[TPSS] C3Ge3Si4Sn2 (Pmm2), (010) in-plane biaxial strain of -1%: DOS within ~0.4 eV of EF = 0.063 states/eV per atom
[PBEsol] MoO4Pt (P-1): E_f = -1.29 eV atom⁻¹
[mBJ] Mg2O3Zn (I4/mmm), +1% (100) biaxial strain, out-of-plane dimension fixed (remark: doubtful): hole eff. mass (directional harmonic avg.) = 1.001 m₀
[PET-OMAD-S (machine-learned potential)] V3WCN2 (Imm2): Voigt–Reuss–Hill shear modulus = 133.4 GPa, E_Hill = 346.3 GPa, Voigt-Reuss-Hill Poisson ratio ν_VRH = 0.298, polycrystalline longitudinal sound velocity = 7.122 km/s, isotropic aggregate VS = 3.820 km/s, ΘD (elastic) = 594.0 K
[r2SCAN] AgSbH6 (P4/mmm), P4/mmm order with 33% unlike pairs: theoretical density = 3.732 g/cm3, mean nearest-neighbour (NN) spacing = 1.848 Å
[v2-sregTM] AuCuSn (I4/mmm), (001) in-plane biaxial strain of +3%: DOS within ~0.2 eV of EF = 0.339 states/eV per atom
[PBEsol+D3] Br4Cs2F2Pb (I4/mmm): electron effective mass = 0.37 m₀
[PET-OMat-S (machine-learned potential)] Al6CaPd2Sr (Amm2): E_f = -0.54 eV atom⁻¹